Simulation summary

GGA-PBEsol run on Ag₂Mo₅ (space group I4/mmm, tetragonal), Zn substituting for Ag, Zn doping level: 25% finished: electronic density of states near the Fermi level (within about 0.4 eV) = 0.787 states/eV per atom
r2SCAN+rVV10 run on A15 NiV₃, Bi substituting for Ni, on 1 of 8 sublattice sites finished: substitution energy = 2.18 eV
GGA-PBEsol run on Nb5S2 (space group P-1), neutral S vacancy, 28-atom cell, Nb-rich finished: energy of formation = 1.25 eV
LDA run on AuMg₇ (space group Fm3̄m, cubic), Mn substituting for Mg (next to 12 Mg), on 1 of 56 sublattice sites (remark: doubtful) finished: electronic density of states near the Fermi level (within about 0.4 eV) = 0.492 states/eV per atom, total spin magnetic moment of the cell = 1.854 μ_B
PET-OMat-S (machine-learned potential) run on PbHg₃Te₄ (space group Pm3̄m, cubic) finished: formation energy from the elements = -0.07 eV atom⁻¹
r²SCAN run on Ta₆BaO₁₆ (space group Amm2, orthorhombic), Ru substituting for Ta (site 4 of 4), Ru doping level: 8.33% finished: a = 3.876 Å, b-axis lattice constant = 10.23 Å, c lattice constant = 15.13 Å, ⟨d⟩ from the doped site to its 6 NNs = 1.957 Å, relative change in volume per atom = -0.640 %
r²SCAN run on AlCo₃Sc₂, (101̄0)-oriented film, approximately 9 Å thick, indexed in the ordered unit cell, with Ni on the outermost Co sites (remark: doubtful) finished: work function = 3.46 eV
AM05 run on akimotoite (magnesium metasilicate) (space group R3̄, rhombohedral), Hf substituting for Mg, on 1 of 14 sublattice sites (remark: doubtful: differences from other cells or methods may come from unequal k-meshes, smearings or other settings) finished: maximum site-projected spin moment = 1.252 μ_B
PET-MAD-S 1.6 (machine-learned potential) run on MoLuRa₂O₆ (space group Fm3̄m, cubic), (110) face, 8.9 Å thick layer finished: surface energy σ = 1.27 J/m2
LDA run on strontium orthosilicate (space group I4/mmm, tetragonal) (remark: doubtful) finished: orientationally averaged effective hole mass (harmonic average) = 1.136 mₑ
HSE06+D3(BJ) run on C₃N (space group Cmmm, orthorhombic), neutral vacant N site, 32-atom host supercell finished: calculated largest gap near EF = 0.243 eV, calculated E_gap (HOMO-LUMO) = 0.243 eV, total spin magnetic moment of the cell = 3 μ_B
HSE06 run on CaMgAuIn (space group Cmc21), (110) surface, 8.2 Å film (remark: doubtful) finished: electronic density of states near the Fermi level (within about 0.2 eV) = 0.369 states/eV per atom